Calculated properties

Task: estimate the hybrid DFT (HSE06) result for an O vacancy near the interface of amorphous Al2O3 on bixbyite In2O3(001) (3.1 Å into the amorphous Al2O3 from interface 2, at a site bonded to 3 Al) (remark: one site in one model; one charge is only metastable; not converged with the cell's size; a lower structure may be missing; this method missed its lab check; includes rebonding).
Answer: vertical level above valence band of bixbyite In2O3 (charge +1 to +2) 1.81 eV, ionic relaxation energy in charge state +2 after a vertical transition from charge state +1 2.91 eV and ΔQ (+2/+1) 13.8 amu^½ Å